Computed values

compound  symmetry  system  functional  remark  result
GaIr₃Zn₂(010) surface  Cmmm  6.4 Å film  DFT (LDA)  -  density of states within about 0.2 eV of the Fermi level 0.807 states/eV per atom
CoRu₂Sc₃  -  film with its surfaces parallel to the (110) planes, about 9 Å thick ({110} on the underlying cubic axes), with Rh for the outermost Co  BEEF-vdW  -  density of states within about 0.2 eV of the Fermi level 0.886 states/eV per atom
Ga₂La₃Rh₄  C2/m  -  DFT-PBEsol  -  density of states within about 0.2 eV of the Fermi level 0.622 states/eV per atom
AsBaMn₂P(100) surface  I4mm  3.8 Å film  DFT-r2SCAN  -  density of states within about 0.2 eV of the Fermi level 0.655 states/eV per atom; spin polarisation near the Fermi level -31.79 %; largest spin moment on one atom 3.481 μB
TaRu3  P63/mmc  (0001) surface, 8.7 Å film  DFT-HSE06  doubtful  density of states within about 0.2 eV of the Fermi level 0.735 states/eV per atom
C₄SiTa₂Zr(11-20) surface  P3m1  8.4 Å film  DFT-r2SCAN  -  density of states within about 0.2 eV of the Fermi level 0.280 states/eV per atom
AlAu₅Mg₄(101) surface  P4/mmm  12.7 Å film  HISS  doubtful  density of states within about 0.2 eV of the Fermi level 0.243 states/eV per atom
Ti2NbC  C2/m  (100) surface, 9.9 Å film  HISS  -  density of states within about 0.2 eV of the Fermi level 0.686 states/eV per atom
Co2PdNi2  R-3m  -  DFT-PBEsol  -  density of states within about 0.2 eV of the Fermi level 1.198 states/eV per atom; spin polarisation near the Fermi level -70.58 %; shear modulus (Hill average) 101.1 GPa; Young's modulus (Hill average) 263.8 GPa; elastic constant C11 392.7 GPa; elastic constant C12 154.7 GPa
Ga₂IrSc(001) surface  P2₁/m  4.8 Å film  WC  -  density of states within about 0.2 eV of the Fermi level 0.669 states/eV per atom
MgZn₂Zr(110) surface  Fm-3m  20.7 Å film  DFT-r2SCAN  -  density of states within about 0.2 eV of the Fermi level 0.385 states/eV per atom
ZrPt5Zn4  P4/mmm  (110) surface, 4.1 Å film  DFT-HSE06  doubtful  density of states within about 0.2 eV of the Fermi level 0.331 states/eV per atom
SrAuP  P-6m2  (11-20) surface, 10.6 Å film  PBEsol+D3  -  density of states within about 0.2 eV of the Fermi level 0.134 states/eV per atom
Ba3Ag2Zn4  C2/m  (110) surface, 8.6 Å film  BEEF-vdW  -  density of states within about 0.2 eV of the Fermi level 0.692 states/eV per atom
CoGeZr(001) surface  P4/nmm  12.8 Å film  TM  -  density of states within about 0.2 eV of the Fermi level 0.783 states/eV per atom
Cr₅Ir(110) surface  P4/mmm  4.0 Å film  DFT-PBEsol  doubtful  density of states within about 0.2 eV of the Fermi level 1.148 states/eV per atom; spin polarisation near the Fermi level 25.20 %; largest spin moment on one atom 1.507 μB